Simulation summary

At the r2SCAN+rVV10 level, the reaction Hf(MeCp)2Me(OMe) → C14H19HfO* + H* (by C-H scission; Hf(MeCp)2Me(OMe) = methoxo(methyl)bis(methylcyclopentadienyl)hafnium) at a full inhibitor layer of bis(dimethylamino)dimethylsilane (bound by SiMe2(NMe2)2 → SiC6H17N2* + ½ H2; 1.9 per nm²), less one molecule per cell, on bare Ru(0001) surface (1.57 nm² surface unit cell) shows a r‡(C–H) for the reacting atoms of 1.50 angstrom, a r‡(H–Ru) for the reacting atoms of 1.66 angstrom and a r‡(C–Ru) for the reacting atoms of 2.08 angstrom.